## cubic AlFe2Mo (1 1 0) (space group Fm-3m, No. 225)
RPBE results
remark: on (110), next to Fe and Mo
energy of H2O's fragments side by side in RPBE: -0.83 eV

## monoclinic AsNb2Ni (1 0 0) (space group P2_1/m, No. 11)
RPBE results
remark: on (100), next to Nb and Ni
energy of H2O's fragments side by side in RPBE: -0.80 eV

## ScRuSn (space group I4/mmm), (001) surface
RPBE results
remark: on (001), O next to Sc, H to Sn
energy of H2O's fragments side by side in RPBE: -0.18 eV

## ZrNi2Rh (space group P4/mmm), (111) surface
RPBE results
remark: on (111), O next to Zr, H to Ni and Rh
energy of H2O's fragments side by side in RPBE: -1.45 eV

## Ti4N5 (space group I4/m), (001) surface
RPBE results
remark: on (001), O next to Ti, H to N
energy of H2O's fragments side by side in RPBE: -0.70 eV

## Sc3TiN4 (space group Cmmm), (201) surface
RPBE results
remark: on (201), O next to Sc, H to N
energy of H2O's fragments side by side in RPBE: -0.59 eV

## orthorhombic B4Ta2Zr (1 1 2) (space group Immm, No. 71)
RPBE results
remark: on (112), O next to Ta, H to B, Ta and Zr
energy of H2O's fragments side by side in RPBE: -1.76 eV

## trigonal Cu8Mg3Zr (0001) (space group P3m1, No. 156)
RPBE results
remark: on the Mg side of (0001), next to Cu and Mg
energy of H2O's fragments side by side in RPBE: -1.02 eV

## rock-salt HfN (1 0 0) (space group Fm-3m, No. 225)
RPBE results
remark: on (100), O next to Hf, H to N
energy of H2O's fragments side by side in RPBE: -0.37 eV

## orthorhombic Ni4Pb3Sn (0 0 1) (space group Pmmn, No. 59)
RPBE results
remark: on (001), nearest to Ni
energy of H2O's fragments side by side in RPBE: 0.71 eV

## orthorhombic GeSiTi (0 1 0) (space group Cmcm, No. 63)
RPBE results
remark: on (010), O next to Ge and Ti, H to Ti
energy of H2O's fragments side by side in RPBE: 0.30 eV

## tetragonal AlGe7Zr4 (0 0 1) (space group I-4m2, No. 119)
RPBE results
remark: on the first side of (001), O next to Zr, H to Ge
energy of H2O's fragments side by side in RPBE: 0.27 eV

## tetragonal GaGeMg2Rh4 (1 1 2) (space group P4/mmm, No. 123)
RPBE results
remark: on (112), next to Mg and Rh
energy of H2O's fragments side by side in RPBE: -0.41 eV

## tetragonal CoFe6Ge (1 1 2) (space group P4/mmm, No. 123)
RPBE results
remark: on (112), O next to Fe, H to Co and Fe
energy of H2O's fragments side by side in RPBE: -1.14 eV

## tetragonal BaNb7O9 (0 0 1) (space group P4/mmm, No. 123)
RPBE results
remark: on the BaO side of (001), O next to Ba, H to O
energy of H2O's fragments side by side in RPBE: -1.06 eV

## Ru4Al3B2 (space group P4/mmm), (100) surface
RPBE results
remark: on (100), O next to Al and Ru, H to Ru
energy of H2O's fragments side by side in RPBE: -0.91 eV

## rhombohedral C2HfTa (10-14) (space group R-3m, No. 166)
RPBE results
remark: on (10−14), O next to Hf, H to C
energy of H2O's fragments side by side in RPBE: -0.62 eV